First-principles data

According to r2SCAN with HSE06 band edges, $\mathrm{Mg_{In}}$ in monoclinic Cu$_2$HgIn$_2$S$_5$ (space group Cm, #8) (site 2a at 0.79 0 0.81, in the growth that favours it most) has an energy of defect formation with the Fermi level at the gap centre of 0.20 eV.
According to hybrid DFT (HSE06), the (010) triclinic BaSrLaBiO$_6$ surface (space group P$\bar{1}$, #2) (O-terminated, with O and O beneath, from the bulk band edges) has a VBM depth below vacuum of 6.5 eV.
At the DFT (r2SCAN) level, neutral $\mathrm{Va_{La}}$ in cubic LaCr$_2$Al$_{20}$ (space group Fd$\bar{3}$m, #227) (La-rich) shows a ΔE$_f$ without atomic relaxation of 3.20 eV and a variation of the total magnetic moment of -0.5 Bohr magnetons.
According to DD-RSH-CAM, $\mathrm{Te_{Cd}}$ in cubic ordered CdTe$_{0.25}$Se$_{0.75}$ (space group P$\bar{4}$3m, #215) has a zero-phonon line (ZPL) for electron capture at q = +1 of 0.97 eV, a relaxation energy for electron capture in charge state +1 of 0.57 eV, an average phonon energy for electron capture in charge state +1 of 17 meV, a S (Huang–Rhys, lower bound) for e⁻ capture at q = +1 of 34.0 and a classical CC-diagram barrier to nonradiative electron trapping by a defect of charge +1 of 0.07 eV.
According to hybrid DFT (HSE06), interstitial O in MgZn7O8 (space group P3m1) has a (+/0) level relative to the valence band maximum of 0.25 eV, a (+/0) level's depth below the conduction band minimum of 2.56 eV, a (0/2−) level relative to the valence band maximum of 2.67 eV and a (0/2−) level's depth below the conduction band minimum of 0.15 eV.
Experiment gives C (diamond, Fd-3m) an ionisation energy of 6.02 eV (single crystal, photoelectric threshold, type IIb, photoemission). At the hybrid DFT (HSE06) level, the (110) surface of C (space group Fd-3m) (ending in half a plane of C over C, from the bulk band edges) shows a VBM depth below vacuum of 6.2 eV.
According to r2SCAN with HSE06 band edges, $\mathrm{Va_{Zn}}$ in monoclinic ZnBe$_2$Se$_3$ (space group Cc, #9) (in the growth that favours it most) has an E$_f$(q = +2, E$_F$ = E$_{VBM}$) of 2.11 eV, an E$_f$(q = -1, E$_F$ = E$_{VBM}$) of 2.49 eV and an E$_f$(q = -2, E$_F$ = E$_{VBM}$) of 3.89 eV.
According to r2SCAN with HSE06 band edges, $\mathrm{Li_{Mg}}$ in orthorhombic MgSeO$_4$ (space group Pnma, #62) (in equilibrium with the phases into which the crystal would decompose) has an energy of defect formation with the Fermi level at the gap centre of 0.55 eV.
According to DFT (r2SCAN), the (0001) surface of MgRhTeO6 (space group P-31c) (ending in half a plane of Mg over 3 O) has a surface energy σ of 0.6 J m⁻².
At the DFT (r2SCAN) level, P migration by the interstitial mechanism in Si2N2O (orthorhombic, charge +1) (remark: this method missed its lab check) shows a migration energy E$_m$ parallel to [0 0 1] of 0.94 eV.
At the r2SCAN with HSE06 band edges level, $\mathrm{Ce_{Y}}$ in orthorhombic Y$_4$GeO$_8$ (space group Pnma, #62) (site 4c at 0.02 0.25 0.03) shows a number of unpaired electrons (q = +1) of 0.00, a number of unpaired electrons (q = 0) of 1, a number of unpaired electrons (q = -1) of 0.00 and a number of unpaired electrons (q = -3) of 0.00.
At the DFT (r2SCAN) level, neutral $\mathrm{Va_{O}}$ in cubic Ge$_3$Sb$_4$O$_{12}$ (space group I$\bar{4}$3d, #220) (O-rich) shows a ΔE$_f$ without atomic relaxation of 4.20 eV and a variation of the total magnetic moment of 0.0 Bohr magnetons.
At the r2SCAN+rVV10 with HSE06 band edges level, $\mathrm{S_{i}}$ in CdI2-type HfS$_2$ shows a (2+/+) level relative to the valence band maximum of 0.06 eV, a (2+/+) level's depth below the conduction band minimum of 1.80 eV, a (+/0) level relative to the valence band maximum of 0.17 eV and a (+/0) level's depth below the conduction band minimum of 1.69 eV.
At the hybrid DFT (HSE06) level, the (110) orthorhombic LiLa$_4$NiO$_8$ surface (space group Cmmm, #65) (terminated by half a layer of Li, with La beneath, from the bulk band edges) shows a conduction band minimum below the vacuum level of 0.8 eV.
At the r2SCAN with HSE06 band edges level, $\mathrm{Va_{Cd}}$ in tetragonal AgCuCdSiS$_4$ (space group I$\bar{4}$, #82) (in the growth that favours it most) (remark: further charges may be stable) shows an energy of defect formation with the Fermi level at the gap centre of 0.89 eV.
At the r2SCAN+rVV10 level, trigonal Cd$_2$GeCl$_6$ (space group P$\bar{3}$1m, #162) shows a computed smallest direct band-gap energy E$_g$,dir of 3.73 eV.
At the hybrid DFT (HSE06) level, a chemically disordered alloy of Mg$_{0.375}$Zn$_{0.625}$SiP$_2$ (space group I$\bar{4}$2d, #122) shows a computed band gap with SOC of 2.01 eV and a computed bandgap bowing coefficient b of -0.08 eV.
At the DFT (r2SCAN) level, the (100) surface of ErPtSb (space group F-43m) (ending in half a plane of Pt over ErSb) shows a surface energy σ of 1.3 J m⁻².
At the DFT (r2SCAN) level, the (100) monoclinic Ru$_2$O$_5$ surface (space group C2/c, #15) (terminated by half a layer of O, with O and Ru beneath) shows an on-site magnetic moment μ of the outermost Ru atoms of 0.71 Bohr magnetons.
At the hybrid DFT (HSE06) level, $\mathrm{Va_{O}}$-$\mathrm{Va_{O}}$ in monoclinic ordered Hf$_{0.5}$Zr$_{0.5}$O$_2$ (space group Pc, #7) (an ordered alloy) shows a metastable (−/2−) level relative to the valence band maximum of 4.91 eV, a metastable (−/2−) level's depth below the conduction band minimum of 0.67 eV, a metastable (2−/3−) level relative to the valence band maximum of 5.34 eV, a metastable (2−/3−) level's depth below the conduction band minimum of 0.24 eV, a metastable (3−/4−) level relative to the valence band maximum of 5.19 eV and a metastable (3−/4−) level's depth below the conduction band minimum of 0.39 eV.
According to DFT (r2SCAN), the (010) surface of Pu3Co (space group Cmcm) (ending in Pu over 2 Pu) has an on-site magnetic moment μ of the outermost Pu atoms of 5.19 Bohr magnetons and an on-site magnetic moment μ of the outermost Co atoms of 1.18 Bohr magnetons.
At the hybrid DFT (HSE06) level, $\mathrm{Mg_{Si}}$ in α-quartz SiO$_2$ (remark: the host may rearrange around Mg_Si(+1); a lower state of Mg_Si(+1) may be missing) shows a net spin magnetic moment m$_s$ at defect charge +1 of 1 Bohr magnetons.
According to r2SCAN+rVV10, monoclinic CuCrP$_2$Se$_6$ (space group C2, #5) has an E$_{exfol}$ of 17.6 meV Å⁻², an energy cost per atom of exfoliating a layer of 59 meV/atom, an ionisation energy I of the free-standing layer of 5.26 eV and a monolayer electron affinity χ of 4.30 eV.
According to DFT (r2SCAN), the (101) omega-phase FeCu$_2$Al$_7$ surface (CuAl-terminated, with Al beneath) has a workfunction of 4.1 eV.
According to r2SCAN+rVV10, the (011) surface of Ba3SiO (space group Imma) (ending in half a plane of Ba over Si) has a workfunction of 2.7 eV.
At the r2SCAN+rVV10 with HSE06 band edges level, $\mathrm{Va_{Se}}$ in monoclinic Tl$_3$BSe$_3$ (space group P2$_1$/m, #11) (site 4f at 0.25 0.58 0.17, in the growth that favours it most) (remark: further charges may be stable) shows an E$_f$(q = +2, E$_F$ = E$_{VBM}$) of 0.84 eV, an E$_f$(q = +1, E$_F$ = E$_{VBM}$) of 1.84 eV and an E$_f$(q = 0, E$_F$ = E$_{VBM}$) of 2.80 eV.
According to r2SCAN+rVV10 with HSE06 band edges, N on S's site in BiInS3 (space group Pnma) (site 4c at 0.31 0.25 0.71, in the growth that favours it most) has an energy of defect formation with the Fermi level at the gap centre of 2.79 eV.
At the DFT (r2SCAN) level, the (110) tetragonal Sc$_2$Ni$_2$In surface (space group P4/mbm, #127) (terminated by half a layer of In, with Sc beneath) shows a workfunction of 4.1 eV.
According to DFT (r2SCAN), a chemically disordered alloy of BP$_{0.238}$As$_{0.762}$O$_4$ (space group I$\bar{4}$, #82) has a volume of 11 Å3/atom.
At the r2SCAN+rVV10 level, the (40$\bar{1}$) monoclinic SnSe$_5$ surface (space group C2/m, #12) (Se-terminated, with Se, Se and Se beneath, from the bulk band edges) shows a conduction band minimum below the vacuum level of 5.5 eV.
At the hybrid DFT (HSE06) level, the (100) surface of Ca2Ni3O8 (space group C2/m) (ending in Ca over 4 O, from the bulk band edges) shows a conduction band minimum below the vacuum level of 1.4 eV.
At the DFT (r2SCAN) level, the (100) tetragonal LaY$_4$In$_5$ surface (space group P4/mmm, #123) (terminated by 3 In (out of 5 In), with LaY$_4$ beneath) shows a workfunction of 3.7 eV.